First-principles data

With DFT (r2SCAN), we obtain for zinc(II) sulfate in Pnma a bulk modulus B of 77 GPa.
Calculations on Ba4HfTi3O12 in I4mm with DFT (r2SCAN) yield a bulk modulus B of 151 GPa.
With DFT (r2SCAN), we obtain for MnCo5 in P-62m (remark: In frozen waves, with the same functional and other k-points, the mode nearest to the one at 35i cm⁻¹ lies at 36, so that frequency is doubtful) a bulk modulus B of 195 GPa.
Calculations on Y5Pt3 in P63/mcm with DFT (r2SCAN) yield a bulk modulus B of 80 GPa.